DFT results

We ran PET-OMat-S (machine-learned potential) on InAl2P2As (P3m1) and found that its Voigt–Reuss–Hill shear modulus is 36.45 GPa, its E$_{Hill}$ is 92.66 GPa, its single-crystal elastic constant C11 is 119.9 GPa, its single-crystal elastic constant C12 is 41.26 GPa, its single-crystal elastic constant C13 is 36.80 GPa and its single-crystal elastic constant C33 is 137.8 GPa.
We ran Stillinger-Weber (force field) on Hg$_{4}$Zn$_{4}$S$_{4}$Te$_{3}$Se (P3m1) and found that its Voigt–Reuss–Hill shear modulus is 25.71 GPa, its E$_{Hill}$ is 68.47 GPa, its single-crystal elastic constant C11 is 106.9 GPa, its single-crystal elastic constant C12 is 53.55 GPa, its single-crystal elastic constant C13 is 45.97 GPa and its single-crystal elastic constant C33 is 105.1 GPa.
When AuCuSn2 (Pnnm) is calculated with PET-OMat-S (machine-learned potential), the Voigt–Reuss–Hill shear modulus is 34.40 GPa and the E$_{Hill}$ is 89.51 GPa.
When PdSeS (P2$_{1}$/c) is calculated with GGA-PBEsol (remark: doubtful), the Voigt–Reuss–Hill shear modulus is 21.21 GPa, the E$_{Hill}$ is 54.00 GPa, the Poisson's ratio (Voigt–Reuss–Hill average) is 0.273, the longitudinal sound velocity v$_{l}$ (polycrystalline) is 3.379 km/s, the aggregate shear-wave velocity V$_{S}$ is 1.889 km/s and the Debye temperature derived from elastic moduli is 229.7 K.
We ran rigid-ion Morse (force field) on ZrGeO4 (Cmmm) and found that its Voigt–Reuss–Hill shear modulus is 135.2 GPa and its E$_{Hill}$ is 348.5 GPa.
When SnPbSSe (R3m) is calculated with PET-OMat-S (machine-learned potential), the Voigt–Reuss–Hill shear modulus is 14.74 GPa, the E$_{Hill}$ is 39.11 GPa, the single-crystal elastic constant C11 is 68.01 GPa, the single-crystal elastic constant C12 is 26.13 GPa, the single-crystal elastic constant C13 is 28.49 GPa and the single-crystal elastic constant C33 is 43.49 GPa.
When Sn$_{2}$Ge$_{3}$Si$_{3}$ (P3m1) is calculated with GGA-PBEsol (remark: doubtful), the Voigt–Reuss–Hill shear modulus is 34.97 GPa, the E$_{Hill}$ is 89.03 GPa, the single-crystal elastic constant C11 is 110.6 GPa, the single-crystal elastic constant C12 is 49.34 GPa, the single-crystal elastic constant C13 is 31.07 GPa and the single-crystal elastic constant C33 is 144.6 GPa.
When GaInPAs (Pmn2$_{1}$) is calculated with GGA-PBEsol, the Voigt–Reuss–Hill shear modulus is 35.37 GPa and the E$_{Hill}$ is 90.21 GPa.
We ran PET-MAD-S 1.6 (machine-learned potential) on Hg$_{2}$SSe (P3m1) and found that its Voigt–Reuss–Hill shear modulus is 14.22 GPa, its E$_{Hill}$ is 38.95 GPa, its single-crystal elastic constant C11 is 68.76 GPa, its single-crystal elastic constant C12 is 42.45 GPa, its single-crystal elastic constant C13 is 35.98 GPa and its single-crystal elastic constant C33 is 82.94 GPa.
When GaAl$_{2}$In$_{3}$P$_{3}$As$_{3}$ (Cm) is calculated with PET-OMAD-S (machine-learned potential), the Voigt–Reuss–Hill shear modulus is 32.35 GPa, the E$_{Hill}$ is 83.10 GPa, the Poisson's ratio (Voigt–Reuss–Hill average) is 0.285, the Vickers hardness (empirical model) is 4.884 GPa, the longitudinal sound velocity v$_{l}$ (polycrystalline) is 4.880 km/s and the aggregate shear-wave velocity V$_{S}$ is 2.678 km/s.
When Ag$_{2}$NiPt$_{6}$Fe$_{3}$ (C2/m) is calculated with EAM (force field), the Voigt–Reuss–Hill shear modulus is 66.07 GPa, the E$_{Hill}$ is 180.5 GPa, the maximum zone-centre phonon frequency ω$_{max}$ of the modelled cell is 234.6 cm-1, the mixing enthalpy with respect to P4/mmm FePt$_{2}$Ni and P4/mmm FePt$_{2}$Ag is 11.22 meV/atom, the Poisson's ratio (Voigt–Reuss–Hill average) is 0.366 and the longitudinal sound velocity v$_{l}$ (polycrystalline) is 4.380 km/s.
When PbSnCa$_{4}$O$_{8}$ (P2/m) is calculated with MACE-MPA-0 (machine-learned potential), the Voigt–Reuss–Hill shear modulus is 55.42 GPa, the E$_{Hill}$ is 142.6 GPa, the maximum zone-centre phonon frequency ω$_{max}$ of the modelled cell is 557.2 cm-1, the mixing enthalpy with respect to Pbam Ca$_{2}$PbO$_{4}$ and Pbam Ca$_{2}$SnO$_{4}$ is 3.440 meV/atom, the Poisson's ratio (Voigt–Reuss–Hill average) is 0.287 and the longitudinal sound velocity v$_{l}$ (polycrystalline) is 5.954 km/s.
We ran MACE-MPA-0 (machine-learned potential) on GaAl$_{2}$Sc$_{3}$N$_{6}$ (C2/m) and found that its Voigt–Reuss–Hill shear modulus is 127.9 GPa, its E$_{Hill}$ is 318.2 GPa, its maximum zone-centre phonon frequency ω$_{max}$ of the modelled cell is 616.3 cm-1 and its mixing enthalpy with respect to P4/mmm ScAlN$_{2}$ and P4/mmm ScGaN$_{2}$ is -1.178 meV/atom.
We ran EAM (force field) on Co$_{3}$FeAl$_{2}$ (P-3m1) and found that its Voigt–Reuss–Hill shear modulus is 58.13 GPa, its E$_{Hill}$ is 155.7 GPa, its maximum zone-centre phonon frequency ω$_{max}$ of the modelled cell is 351.7 cm-1 and its mixing enthalpy with respect to Pm-3m FeCo and Pm-3m AlCo is -78.84 meV/atom.
We ran GGA-PBEsol on Cd2SeS (P-4m2) and found that its Voigt–Reuss–Hill shear modulus is 16.34 GPa, its E$_{Hill}$ is 44.73 GPa, its mixing enthalpy with respect to F-43m CdSe and F-43m CdS is 5.782 meV/atom, its Poisson's ratio (Voigt–Reuss–Hill average) is 0.369, its longitudinal sound velocity v$_{l}$ (polycrystalline) is 3.865 km/s and its aggregate shear-wave velocity V$_{S}$ is 1.761 km/s.
We ran PET-OMat-S+D3(BJ) (machine-learned potential) on Sn$_{3}$GeS$_{4}$Se$_{4}$ (P3m1) and found that its Voigt–Reuss–Hill shear modulus is 19.15 GPa, its E$_{Hill}$ is 48.81 GPa, its single-crystal elastic constant C11 is 113.6 GPa, its single-crystal elastic constant C12 is 39.77 GPa, its single-crystal elastic constant C13 is 15.76 GPa and its single-crystal elastic constant C33 is 30.59 GPa.